First-principles data

With DFT-r2SCAN, we obtain for Tl2VI5Br in I4mm a formation energy per atom of -0.82 eV atom⁻¹.
With DFT-HSE06, we obtain for La4SnSbTe2 in P2/m (on the lattice of La4SnAsTe2) a compression modulus of 64 GPa.